LaPd7Zn5 (#44) by r²SCAN => enthalpy of formation -0.59 eV atom⁻¹
Sr3IrSn3 (#12) by r²SCAN => enthalpy of formation -0.69 eV atom⁻¹
MnZrSe3 (#12) by r²SCAN => enthalpy of formation -1.24 eV atom⁻¹
TiNb2Ir9 (#123) by r²SCAN => enthalpy of formation -0.72 eV atom⁻¹
Y2Rh5Al2Sn (P4/mbm) by r²SCAN => enthalpy of formation -0.92 eV atom⁻¹
Ca4CuAg (#15) by r²SCAN => enthalpy of formation -0.11 eV atom⁻¹
SrNd2Al2O7 (#139) by r²SCAN => enthalpy of formation -3.50 eV atom⁻¹
Cu3Ga (#194) by r²SCAN => enthalpy of formation -0.10 eV atom⁻¹
LiCa2LaTe4 (#10) by r²SCAN+rVV10 => enthalpy of formation -1.74 eV atom⁻¹
Nb14WPd (#65) by r²SCAN => enthalpy of formation -0.04 eV atom⁻¹
PbIn2Br6 (#146) by r²SCAN+rVV10 => enthalpy of formation -0.94 eV atom⁻¹
ZrFe4Ir (#216) by r²SCAN => enthalpy of formation -0.23 eV atom⁻¹
Zr2CoSi (#11) by r²SCAN => enthalpy of formation -0.61 eV atom⁻¹
ZrTaAl4 (F-43m) by r²SCAN => enthalpy of formation -0.41 eV atom⁻¹
Pd2Zn13 (#12) by r²SCAN => enthalpy of formation -0.16 eV atom⁻¹
SiSe2 (I4/mcm) by r²SCAN+rVV10 => enthalpy of formation -0.47 eV atom⁻¹ [experiment: SiSe2 (phase not stated): formation enthalpy -177.6 kJ/mol, or -0.6136 eV/atom (single crystal, 298.15 K, fluorine combustion calorimetry)]
Ca3Pt2Ge3 (Cmcm) by r²SCAN => enthalpy of formation -0.92 eV atom⁻¹
Sr6MnO8 (Fm-3m) by r²SCAN+U => enthalpy of formation -2.81 eV atom⁻¹
Y4CSe2S (#10) by r²SCAN => enthalpy of formation -1.82 eV atom⁻¹
Ta5Cr4Ru (#123) by r²SCAN => enthalpy of formation -0.07 eV atom⁻¹
Sr2Pd4InAs3 (P-4m2) by r²SCAN => enthalpy of formation -0.80 eV atom⁻¹
Na2Cu2S3 (#12) by r²SCAN => enthalpy of formation -0.72 eV atom⁻¹
La2Ni4Si3P (#99) by r²SCAN => enthalpy of formation -0.86 eV atom⁻¹
NH4VP2O7 (#14) by r²SCAN+U => enthalpy of formation -1.88 eV atom⁻¹